a vacuum-separated HfO2 (011) slab containing 8 cation planes and constructed from the non-centrosymmetric orthorhombic structure (space group Pca2_1) (polar axis c, bare) was studied in r²SCAN+rVV10 (remark: not checked against measurements; it may have no barrier to the lower form; only metastable), where its effective coordination number CN_eff for cation plane 7, starting from the surface with positive polarization charge equals 6.2 and its effective coordination number CN_eff for cation plane 8, starting from the surface with positive polarization charge equals 5.2.